DFT results

Formula & Space group & System & Method & Remark & Result \\
\hline
carbon (C) & Fd$\bar{3}$m, cubic & arsenic–vacancy pair (VC–AsC), energetically preferred configuration in each charge state & hybrid DFT (HSE06) & - & thermodynamic transition level ε(+1/0) relative to the valence band maximum at a hydrostatic volumetric strain of -1.5% 0.530 eV; thermodynamic transition level ε(+1/0) relative to the valence band maximum at a hydrostatic volumetric strain of +1.5% 0.553 eV; E$_{v}$-referenced +1/0 charge-state transition energy at -2% biaxial strain in the (001) plane, most favourable orientation 0.288 eV; E$_{v}$-referenced +1/0 charge-state transition energy at +2% biaxial strain in the (001) plane, most favourable orientation 0.252 eV; (+1/0) charge transition level above the VBM at -1% strain under uniaxial stress along [110], most favorable defect orientation 0.467 eV; (+1/0) charge transition level above the VBM at +1% strain under uniaxial stress along [110], most favorable defect orientation 0.450 eV \\
silanol-terminated SiO$_{2}$ (α-cristobalite, (101) face) with 4.9 single ≡Si–OH sites per nm² & - & Al atom (bonded to 3 N, and to O of the surface) of intact adsorbed Al(NMe2)3, at a coverage of 0.61/nm² & PBEsol ΔSCF on r²SCAN+rVV10 geometries & not checked against measurements; at best metastable, as a reacted form is lower & core-level Al 2p3/2 binding-energy shift (relative to Al bonded to 3 N in gaseous Al(NMe2)3) 0.46 eV \\
gaseous SiPhF2 & - & name: difluoro(phenyl)silicon & ωB97X-D3(BJ) & - & Si partial atomic charge (Hirshfeld) 0.43 e; Hirshfeld charge on the phenyl ligand -0.03 e; Hirshfeld charge q(F) per atom -0.20 e; integrated spin density on the Si atom (Hirshfeld partitioning) 0.73; Hirshfeld spin population on the phenyl ligand 0.14; Hirshfeld spin population on each F atom 0.06 \\
amorphous Ga-Zn oxide (Ga:Zn = 1:1) & - & Ga atom (bonded to 4 O; 3.86 Å from the defect) at an O vacancy holding two H (charge +2; as one H on metal and a hydroxyl; the missing O was bonded to 2 Ga and 1 Zn; nearest metals Ga at 1.7 Å, Ga at 2.1 Å, Zn at 2.2 Å, Zn at 3.3 Å and Zn at 3.5 Å) & LAK on r²SCAN geometries & such values missed their lab check; a learned potential made the glass; the sign means little, as η is near 1 & ⁷¹Ga quadrupole coupling constant (C_Q) -14.0 MHz \\
the reaction CCCC* → 2 C2* on Al/Sc-terminated Al3Sc(111) & - & - & harmonic transition-state theory on optB88-vdW//rev-vdW-DF2 & the same calculation in rev-vdW-DF2 missed its lab check on barriers & log10 of the rate constant of the forward reaction in s⁻¹ at 200 °C 4.6; log10 of the rate constant of the forward reaction in s⁻¹ at 300 °C 6.1; log10 of the rate constant of the forward reaction in s⁻¹ at 400 °C 7.1 \\
monoclinic ZrO2 & P21/c & interstitial N, charge +1, atom: N with 2 O at 1.46 to 1.51 Å and 2 Zr at 2.16 to 2.47 Å, part of the defect & HSE06 ΔSCF on r²SCAN geometries & such values missed their lab check & N 1s BE shift referenced to the nitrogen-on-oxygen defect with charge -1 5.54 eV \\
FeI(CO)$_{4}$⁺ + I + 2e⁻ channel in electron ionization of gaseous FeI$_{2}$(CO)$_{4}$ & - & - & B2GP-PLYP-D3(BJ)//ωB97X-D3(BJ) & not checked against measurements; includes a large, rough spin-orbit shift & thermochemical threshold at 0 K 9.80 eV \\
tetragonal (P42/nmc) Hf0.5Zr0.5O2 with La on 6.25% of the cation sites and compensating vacancies on 1.56% of the O sites & - & clamped to the polar phase's (111) plane at -3% biaxial strain, in its own lowest orientation, one quasi-random Hf15Zr15La2O63 cell & r²SCAN+rVV10 & the tetragonal cell is distorted, and is tetragonal only on average & mean Z* of La 4.27 e; mean Z* of Hf 5.09 e; mean Z* of Zr 5.20 e; mean Z* of O -2.59 e \\
w-AlN:Sc with Sc at 8.33% of cation sites & - & Al$_{44}$Sc$_{4}$N$_{48}$ SQS (one configuration), (0001) film strained biaxially by -2%, homogeneous +P to -P or reverse switching through the layered hexagonal structure & DFT-PBEsol & the same calculation in r2SCAN+rVV10 missed its lab check; real films switch at far lower fields & E$_{c}$ (intrinsic, max. path slope, forward) 40.2 MV/cm; intrinsic coercive field from the maximum slope of the switching path, backward 40.3 MV/cm \\
reaction hfac* + HI* → Hhfac* + I* on Ir(111) & - & Hhfac: hexafluoroacetylacetone (enol), hfac: hexafluoroacetylacetonate & optB88-vdW//rev-vdW-DF2 & not checked against measurements & ΔE of reaction with adsorbates at infinite separation -1.73 eV \\
amorphous InGaZnO4 of low density (5.24 g/cm³) & - & In atom (bonded to 5 O; 3.65 Å from the defect) at an O vacancy (charge +2; the missing O was bonded to 2 In and 2 Zn; nearest metals Zn at 2.3 Å, In at 2.5 Å, Zn at 3.1 Å, Ga at 3.3 Å and In at 3.3 Å) & DFT (r2SCAN) & such values missed their lab check, which had only other elements; a learned potential made the glass & ¹¹⁵In nuclear quadrupole coupling constant (C_Q) -131 MHz; quadrupole asymmetry parameter η 0.60 \\
gas-phase dissociative ionization e⁻ + GeMe3(SiMe3) → GeMe2(SiMe3) + CH3⁺ + 2 e⁻ & - & - & r²SCAN-D4//ωB97X-D3(BJ) & not checked against measurements & thermochemical threshold at 0 K 13.15 eV \\